With HSE06, we obtain for VMoC (vanadium molybdenum carbide) [P3m1, #156] (remark: doubtful: it includes the strain energy of another functional's geometry) an enthalpy of formation of -0.40 eV atom⁻¹.

Calculations on a neutral missing Pt atom (Va<sub>Pt</sub>) (site 3 of 3) in intermetallic VPt<sub>5</sub>Ni<sub>6</sub> [Immm, #71] (36-atom host supercell) with HSE06 yield a D(E) averaged from about 0.4 eV below to about 0.4 eV above E<sub>F</sub> of 0.757 states/eV per atom.

Calculations on Ta substituting for Mo in H2MoO3Cl2 [Pmn21] (1 in 4) with LDA yield a total spin moment per cell of 1 μB and a highest spin moment of any atom of 0.574 μB.

With r2SCAN, we obtain for substitutional Mn on the vanadium site (Mn<sub>V</sub>) in B2 VRu (1 out of 16) a unit-cell edge length a of 2.996 angstrom and a mean dopant-site bond length (CN = 8) of 2.637 angstrom.

With MS-PBEl, we obtain for B8 magnesium telluride a calculated max. energy gap near E<sub>F</sub> of 1.182 eV and a calculated HOMO-LUMO energy gap ΔE<sub>HL</sub> of 1.182 eV. Measurements on MgTe (phase not stated) find a band gap of 3.49 eV.

Calculations on a (001) film of IrGeSe (about 14 Å thick (on the ordered crystal's own axes), with S for the outermost Se) with LDA yield a D(E) averaged from about 0.2 eV below to about 0.2 eV above E<sub>F</sub> of 0.239 states/eV per atom.

Calculations on a neutral Y-on-Pd antisite defect (Y<sub>Pd</sub>) (4-fold site) in intermetallic YPd<sub>6</sub>Ga<sub>4</sub> [P-6m2, #187] (33-atom host supercell) with vdW-DF3-opt1 yield a D(E) averaged from about 0.4 eV below to about 0.4 eV above E<sub>F</sub> of 0.411 states/eV per atom.

With mBEEF, we obtain for a (10-10) slab of CsKNa<sub>2</sub>Te<sub>2</sub> (cesium potassium sodium telluride) [P-3m1, #164] (18.5 Å thick film) an electron affinity of 2.72 eV.

Calculations on a (11-20) slab of intermetallic HgSnBi<sub>2</sub> (slab thickness ca. 9 Å, Miller indices {110} in the underlying cubic lattice, Cd substitution at the outermost Hg positions) with HSE06 yield a calculated band-gap energy of 0.00 eV.

With vdW-DF3-opt2, we obtain for Ge<sub>2</sub>S<sub>3</sub>Se [Cm, #8] a calculated max. energy gap near E<sub>F</sub> of 1.324 eV and a calculated HOMO-LUMO energy gap ΔE<sub>HL</sub> of 1.324 eV.

With r2SCAN, we obtain for InAl<sub>5</sub>N<sub>3</sub>As<sub>3</sub> [Cm, #8] a unit-cell edge length a of 13.32 angstrom, a cell parameter along the b axis of 3.628 angstrom and a c lattice constant of 8.569 angstrom.

Calculations on rock-salt tin monoselenide(110) [Fm-3m, #225] (14.7 Å thick film) with MACE-MPA-0 (machine-learned potential) yield a surface energy per unit area of 0.26 J/m2.